DFT results

Q: What does r2SCAN give for the (112̄0) surface of YHfN₂ in #166 (8.2 Å film)?
A: The nearest-neighbor distance averaged over all atoms is 2.203 angstrom, the film thickness measured between the outermost atomic centers is 6.886 angstrom and the shortest nearest-neighbor distance is 2.112 angstrom.

Task: estimate the PBEsol result for the (100) surface of Ni₅In in #65 (3.6 Å film).
Answer: nearest-neighbor distance averaged over all atoms 2.406 angstrom, film thickness measured between the outermost atomic centers 3.018 angstrom and shortest nearest-neighbor distance 2.327 angstrom

Task: estimate the PBEsol result for the (10-10) surface of In5Sn in R32 (8.2 Å film).
Answer: nearest-neighbor distance averaged over all atoms 3.147 angstrom, film thickness measured between the outermost atomic centers 6.697 angstrom and shortest nearest-neighbor distance 3.030 angstrom

Q: What does PBEsol give for a thin film exposing the (010) face of Fe₂C (about 10 Å thick, with Ni for the outermost Fe)?
A: The nearest-neighbor distance averaged over all atoms is 1.873 angstrom, the geometric thickness (center to center of the outermost atoms) is 9.031 angstrom and the nearest-neighbour distance from a substitution site to the rest of the slab is 1.847 angstrom.

Task: estimate the r2SCAN+rVV10 result for a sheet of Mn2NiO8 in P-3 (1 layer).
Answer: nearest-neighbor distance averaged over all atoms 1.627 angstrom, geometric thickness (center to center of the outermost atoms) 6.525 angstrom and unit-cell parameter a 4.867 angstrom

Q: What does PBEsol give for a thin film exposing the (101) face of Ta₄PtNi (about 8 Å thick, with Co for the outermost Ni)?
A: The nearest-neighbor distance averaged over all atoms is 2.526 angstrom, the geometric thickness (center to center of the outermost atoms) is 6.305 angstrom and the nearest-neighbour distance from a substitution site to the rest of the slab is 2.430 angstrom.

Task: estimate the r2SCAN result for the (001) surface of LaRhGe in #12 (15.6 Å film).
Answer: nearest-neighbor distance averaged over all atoms 2.548 angstrom, film thickness measured between the outermost atomic centers 13.56 angstrom and shortest nearest-neighbor distance 2.452 angstrom

Q: What does PBEsol give for a thin film exposing the (010) face of ordered Sr₀.₅Ca₀.₅Ga (about 8 Å thick (on the ordered crystal's own axes), with Ba for the outermost Ca)?
A: The nearest-neighbor distance averaged over all atoms is 2.882 angstrom, the geometric thickness (center to center of the outermost atoms) is 7.062 angstrom and the nearest-neighbour distance from a substitution site to the rest of the slab is 3.285 angstrom.

Q: What does HSE06 give for the (010) surface of GaO in #71 (4.0 Å film)?
A: The nearest-neighbor distance averaged over all atoms is 1.902 angstrom, the film thickness measured between the outermost atomic centers is 2.054 angstrom and the shortest nearest-neighbor distance is 1.902 angstrom.

Task: estimate the r2SCAN result for the (100) surface of Fe₂NiAs in #139 (3.5 Å film).
Answer: nearest-neighbor distance averaged over all atoms 2.388 angstrom, film thickness measured between the outermost atomic centers 2.533 angstrom and shortest nearest-neighbor distance 2.353 angstrom

Task: estimate the r2SCAN result for the (101̄0) surface of NiAuSn₆ in #148 (9.2 Å film).
Answer: nearest-neighbor distance averaged over all atoms 2.596 angstrom, film thickness measured between the outermost atomic centers 8.090 angstrom and shortest nearest-neighbor distance 2.455 angstrom

Q: What does r2SCAN give for the (10-10) surface of MgLaPd2 in R-3m (7.8 Å film)?
A: The nearest-neighbor distance averaged over all atoms is 2.712 angstrom, the film thickness measured between the outermost atomic centers is 6.216 angstrom and the shortest nearest-neighbor distance is 2.568 angstrom.

Q: What does r2SCAN give for the (100) surface of RuO₂ in #12 (6.9 Å film)?
A: The nearest-neighbor distance averaged over all atoms is 1.908 angstrom, the film thickness measured between the outermost atomic centers is 6.275 angstrom and the shortest nearest-neighbor distance is 1.891 angstrom.

Q: What does r2SCAN give for the (001) surface of FeCo₄Ni₇ in #2 (12.0 Å film)?
A: The nearest-neighbor distance averaged over all atoms is 2.420 angstrom, the film thickness measured between the outermost atomic centers is 10.06 angstrom and the shortest nearest-neighbor distance is 2.386 angstrom.

Task: estimate the HSE06 result for the (100) surface of Sr₂Cu₂ZnO₂Se₂ in #139 (4.0 Å film).
Answer: nearest-neighbor distance averaged over all atoms 2.276 angstrom, film thickness measured between the outermost atomic centers 2.384 angstrom and shortest nearest-neighbor distance 2.031 angstrom

Q: What does r2SCAN give for the (010) surface of Pd2NiTe2 in Ibam (16.9 Å film)?
A: The nearest-neighbor distance averaged over all atoms is 2.585 angstrom, the film thickness measured between the outermost atomic centers is 14.90 angstrom and the shortest nearest-neighbor distance is 2.523 angstrom.

Task: estimate the r2SCAN result for the (110) surface of HgGeSb2 in I-42d (4.5 Å film).
Answer: nearest-neighbor distance averaged over all atoms 2.605 angstrom, film thickness measured between the outermost atomic centers 3.531 angstrom and shortest nearest-neighbor distance 2.535 angstrom

Task: estimate the PBEsol result for the (100) surface of NpOs₂Si₂ in #139 (6.2 Å film).
Answer: nearest-neighbor distance averaged over all atoms 2.498 angstrom, film thickness measured between the outermost atomic centers 4.305 angstrom and shortest nearest-neighbor distance 2.293 angstrom

Task: estimate the PBEsol result for the (112̄0) surface of TaAlN₂ in #156 (6.2 Å film).
Answer: nearest-neighbor distance averaged over all atoms 1.882 angstrom, film thickness measured between the outermost atomic centers 4.752 angstrom and shortest nearest-neighbor distance 1.808 angstrom

Task: estimate the PBEsol result for the (010) surface of Au₃Sn₂Bi in #11 (4.2 Å film).
Answer: nearest-neighbor distance averaged over all atoms 2.698 angstrom, film thickness measured between the outermost atomic centers 2.753 angstrom and shortest nearest-neighbor distance 2.658 angstrom

Q: What does PBEsol give for the (100) surface of Hf₂Zr₃Rh₃ in #71 (6.8 Å film)?
A: The nearest-neighbor distance averaged over all atoms is 2.580 angstrom, the film thickness measured between the outermost atomic centers is 5.223 angstrom and the shortest nearest-neighbor distance is 2.479 angstrom.

Q: What does HSE06 give for the (110) surface of PbBiO₂Cl in #63 (15.3 Å film)?
A: The nearest-neighbor distance averaged over all atoms is 2.400 angstrom, the film thickness measured between the outermost atomic centers is 13.76 angstrom and the shortest nearest-neighbor distance is 2.156 angstrom.

Q: What does r2SCAN give for the (100) surface of Pd₃AuIn in #63 (4.6 Å film)?
A: The nearest-neighbor distance averaged over all atoms is 2.740 angstrom, the film thickness measured between the outermost atomic centers is 2.374 angstrom and the shortest nearest-neighbor distance is 2.691 angstrom.

Task: estimate the PBEsol result for the (110) surface of HfMnIrRh in F-43m (8.9 Å film).
Answer: nearest-neighbor distance averaged over all atoms 2.643 angstrom, film thickness measured between the outermost atomic centers 6.797 angstrom and shortest nearest-neighbor distance 2.581 angstrom